Computed values

According to optB88-vdW on rev-vdW-DF2 geometries, an ordered monolayer of the sulfonic acid C12H26O3S (R-SO3H → RSO3* + ½ H2, R = dodecyl) on bare Cu(100) (5.26 molecules per nm², 2 per cell) (remark: this kind of calculation missed its lab check; such changes were mostly too negative; noisy by about 0.05 eV) has a WF shift vs. uncoated substrate of -1.39 eV.
At the transition-state theory on optB88-vdW//r²SCAN+rVV10 level, the reaction O-H* + MoCl5 → O-MoCl4* + HCl at a full inhibitor layer of acetic acid (bound by AcOH + OH* → C2H3O2* + H2O; 3.4 per nm²) on amorphous SiO2 with 4.1 OH per 100 Å² of surface (A = 1.45 nm², P = 10 Pa) (remark: not checked against measurements; one patch of a glass that a learned potential made; the slab has a lower form; with estimated vibrations) shows a base-10 logarithm of the unimolecular rate constant from the adsorbed state in s⁻¹ at 400 °C of -4.8.
At the r²SCAN+rVV10 level, the reaction Si-C + H2 → Si-H + H-C of one molecule with one Si-C bond in H-free amorphous silicon oxycarbide with 9 at.% C (Si42C10O64 model) (on average for 3 bonds taken as representative) (remark: this method missed its lab check on reaction energies; the glass is a bond-switching model) shows a product-state energy with the free molecule plus empty glass as the zero of energy (negative = more stable) of 1.12 eV.
According to BEEF-vdW + harmonic transition-state theory on rescaled rev-vdW-DF2 geometries and vibrations, near-surface diffusion of H deeper into Al/Sc-terminated Al3Sc(111) (the most weakly bound atom of an adsorbed layer of 10.3 H atoms/nm² (9 per cell), with the others left on the surface, from its most stable site on the surface to that up to 2.15 Å deep, no tunneling) (remark: not checked against measurements; the saddle leads to a state with another adatom moved) has a decimal logarithm of the rate constant k in reciprocal seconds at 200 °C of 6.2, a decimal logarithm of the rate constant k in reciprocal seconds at 300 °C of 7.4 and a decimal logarithm of the rate constant k in reciprocal seconds at 400 °C of 8.3.
According to r²SCAN ΔSCF, the point defect V(Si) in tetragonal O4 Si1 Zr1 (I41/amd) (charge -4, atom: Si with 4 O at 1.62 to 1.63 Å, 3.6 Å from the defect) (remark: such values missed their lab check; the frozen core may make Si's shifts 10 to 20% too large) has a Si 2p XPS chemical shift relative to the defect-free host of -0.98 eV, a Si 2p initial-state CLS vs. defect-free bulk of -0.98 eV and a screening contribution to the Si 2p binding-energy shift with respect to the pristine crystal of 0.00 eV.
At the DFT (PBEsol) level, the band of the bend of OH bonded to two Sn (the lower in wavenumber of 2 such; 6 modes per cell) on hydroxylated rutile SnO2(110), with 4.7 terminal OH and 4.7 bridging OH per nm² (1.3 nm² surface cell) (remark: not checked against measurements) shows an IR intensity per cell from the dynamic dipole normal to the surface of 73 km/mol.
At the r²SCAN+rVV10 level, an atomic Cl adsorbate on a free-standing single layer of WS2 (surface coverage 0.72 /nm²) (remark: not checked against measurements) shows an adsorption energy, negative when adsorption is favourable of -0.81 eV and a binding energy relative to ½ Cl2 (negative = more stable than ½ Cl2) of 0.50 eV.
According to r2SCAN meta-GGA, phosphorus substituted for nickel at the (101) twin boundary in MnP-structured NiSi (replacing the least crowded nickel atom, one solute atom for every 1.01 nm²) (remark: not checked against measurements; the solute relaxes over 1 Å off that site) has a solute segregation energy, referenced to a substitutional site in bulk NiSi (negative values favour segregation) of -1.97 eV.
According to HSE06 on r²SCAN geometries, an O atom (bonded to 1 In, 1 Ga and 1 Zn; to 1 In, 1 Ga and 2 Zn without the defect; 3.81 Å from the defect) at interstitial H (charge -1; as a hydroxyl; nearest metals Zn at 2.3 Å, Ga at 2.4 Å, Zn at 2.6 Å, Ga at 2.7 Å and Zn at 2.7 Å) in InGaZnO4 in the amorphous state (remark: such values missed their lab check; a learned potential made the glass; the structure isn't a minimum in HSE06; it may ionize in a larger cell; metals trap two of the electrons, and in HSE06 such forms are almost never as stable as charge +1; includes a lasting rearrangement of the glass) has a ¹⁷O NMR quadrupolar coupling parameter C_Q of 3.53 MHz.
According to LAK on r²SCAN geometries, an O atom (bonded to 2 In, 1 Ga and 1 Zn; 2.79 Å from the defect) at an O vacancy holding two H (charge 0; as two H on metals; the missing O was bonded to 2 In and 2 Zn; nearest metals Zn at 1.9 Å, In at 2.2 Å, Zn at 2.5 Å, In at 2.5 Å and Zn at 3.0 Å) in amorphous InGaZnO_x (In/Ga/Zn molar ratio 3/1/1) (remark: such values missed their lab check; a learned potential made the glass) has a ¹⁷O NMR quadrupolar coupling parameter C_Q of 1.61 MHz.
At the harmonic transition-state theory on RPBE//rev-vdW-DF2 level, the reaction Ta((CH3)3CN)(NH2)* → Ta((CH3)3CN)(NH)* + H* on N-terminated ε-TaN(10-11) (remark: the barrier may be too low, as DFT didn't follow the whole path) shows a decadic logarithm of the forward rate coefficient in s⁻¹ at 200 °C of 2.8, a decadic logarithm of the forward rate coefficient in s⁻¹ at 300 °C of 4.6, a decadic logarithm of the forward rate coefficient in s⁻¹ at 400 °C of 5.9 and a log10 of the reverse rate coefficient in s⁻¹ per surface site at 300 °C, for unit coverages of the reacting species of -1.2.
According to rev-vdW-DF2, the SiH adsorbate layer on the Si termination of C49-TiSi2(021) (axis convention a < c < b) (supercell area of 1.36 nm²) (remark: not checked against measurements) has a mean reaction energy per adsorbate for forming the adlayer from SiH4(g) and H2(g), at 11.8 nm⁻² of -0.33 eV and a mean reaction energy per adsorbate for forming the adlayer from SiH4(g) and H2(g), at 12.5 nm⁻² of -0.28 eV.
At the r²SCAN ΔSCF on HSE06 geometries level, an O atom (bonded to 3 Hf at 2.04 to 2.21 Å; 5.0 Å from the defect's centre; 4.3 Å into the amorphous HfO2 from the interface) at an O vacancy (charge +1; spin moment 1 μB; 1.7 Å into the amorphous HfO2 from the interface) in a stack of amorphous Al2O3 capped with amorphous HfO2 (remark: atoms' shifts narrowly missed their lab check; one small model of the interface; the mean of any spin-split line; includes a wider rearrangement of the stack; the carrier is trapped on other atoms nearby) shows a ΔBE (O 1s, same atom, with defect minus without) of 1.06 eV.
According to ωB97M-V//ωB97X-D3(BJ), the gas-phase dissociative electron attachment e⁻ + MoO2Cl(NMe2) → MoO2Cl + NMe2⁻ (remark: not checked against measurements) has a thermochemical threshold at 0 K of 3.08 eV.
According to HSE06 hybrid DFT, C_i near the SiO2/4H-SiC interface, polar (0001) and (000-1) faces (2.2 Å into amorphous SiO2 from interface 2 (C face, (000-1), of 4H-SiC), bonded to 2 O + 1 Si at charge +2 and to 1 O + 2 Si at charge -2) (remark: one site in one model; includes a wider rearrangement of the stack; this method missed its lab check) has an ε(+2/0) − E_VBM, 4H-SiC of 0.73 eV, a (+2/0) level below E_C of 4H-SiC of 2.41 eV, a (+2/0) charge transition level above the VBM of amorphous SiO2 of 3.00 eV, a thermodynamic transition level (+2/0), energy below the conduction band minimum of amorphous SiO2 of 4.48 eV, an ε(0/-1) − E_VBM, 4H-SiC of 3.04 eV and a (0/-1) level below E_C of 4H-SiC of 0.09 eV.
At the r²SCAN+rVV10 level, wurtzite Al0.75Sc0.25N with Y on 8.33% of the cation sites ((0001) film at 0% biaxial strain, one quasi-random Al32Sc12Y4N48 cell) (remark: this method missed its lab check) shows an in-plane optical dielectric constant (perpendicular to c) of 5.04 and an ε_∞ parallel to c of 5.22.
According to rev-vdW-DF2, the reaction Ni(tmeda)Cl2* → Ni(CH3N(CH3)CH2CHN(CH3)CH3)Cl2* + H* on Al/Ni-terminated NiAl(110) (tmeda: tetramethylethylenediamine) (remark: this method puts whole depositions too far uphill) has a reaction energy relative to isolated adsorbed species, without coadsorbate interactions of -0.48 eV.
At the r²SCAN ΔSCF on r²SCAN+rVV10 geometries level, a C atom (in C2H6In; bonded to 3 H and In; one of 2 alike) of reacted InMe3 (split into C2H6In (on As) and CH3 (on Ga)) on bare, unpassivated (110) GaAs (at a coverage of 0.74/nm²) (remark: its lab check passed, but had no case like this; other products may be lower) shows an E_B(C 1s) (adsorbate-free surface E_vac = 0, calibrated to one experimental line) of 288.58 eV.
According to r²SCAN ΔSCF on r²SCAN+rVV10 geometries, a C atom (in C6H6, which has no bond to the surface; bonded to H and 2 C; one of 6 alike) of reacted Mo(C6H6)2 (split into C6H6Mo (on O and Ru) and C6H6 (with no bond to the surface)) on Ru(0001)-p(2×2)-O (θ = 1/4, hcp sites) (at a coverage of 0.99/nm²) (remark: not checked against measurements; other products may be lower) has an initial-state part of the C 1s shift (relative to C bonded to H, 2 C and Mo in gaseous Mo(C6H6)2, after adding the adsorbate-free surface's work function) of 1.02 eV.
According to PBEsol on r²SCAN+rVV10 geometries, rock-salt MgO with 2 Be for Mg in 16 formula units (one quasi-random cell, (001) film at +1% biaxial strain, space group P1, pseudocubic axes a ≤ b) (remark: not checked against measurements) has a site-averaged aa component of the O Born effective charge tensor of -1.97 e, a mean O BEC along b of -1.97 e and an average Born effective charge of O along the c axis of -1.96 e.
According to PBEsol on r²SCAN+rVV10 geometries, the perovskite modification of CaHfO3 ((001) layer biaxially strained by -3%, P21/m space group, pseudocubic a axis no longer than b) (remark: not checked against measurements) has a site-averaged aa component of the Ca Born effective charge tensor of 2.43 e, a mean Ca BEC along b of 2.33 e, an average Born effective charge of Ca along the c axis of 2.48 e, a site-averaged aa component of the Hf Born effective charge tensor of 5.71 e, a mean Hf BEC along b of 5.57 e and an average Born effective charge of Hf along the c axis of 5.53 e.
According to PBEsol + Landauer transport, substitutional Co on Al sites at the θ-CuAl2 (112)[1-10] symmetric tilt boundary (1.21 solute atoms/nm²) (remark: the same calculation in r2SCAN missed its lab check on pure metals' clean boundaries; may include another fault beside the boundary; a lower structure may exist; a lower, rearranged form isn't counted; may not be converged) has a RA_doped − RA_clean of 0.096 fΩ m², an area-specific resistance of 0.612 fΩ m², a R̄ of 38.6 % and an area-normalized Landauer conductance of 0.6311 ×10¹⁵ S/m².
According to DFT-LDA, wurtzite AlN with Si on 6.25% of the cation sites and compensating vacancies on 2.08% of the cation sites ((0001) film at +3% biaxial strain, one quasi-random Al44Si3N48 cell, single domain) (remark: not checked against measurements) has a piezoelectric coefficient e33 of 2.35 C/m2, a piezoelectric coefficient e31 of -0.51 C/m2, a piezoelectric coefficient e15 of -0.17 C/m2 and an e31,f piezoelectric coefficient of a substrate-clamped film of -1.45 C/m2.
According to DFT (PBEsol), B-doped rocksalt AlN with 8.33% of the cation sites substituted (unstressed, disorder represented by a single Al44B4N48 quasirandom cell) (remark: the same calculation in r2SCAN+rVV10 missed its lab check) has a total energy relative to the wurtzite structure of 300.1 meV per formula unit.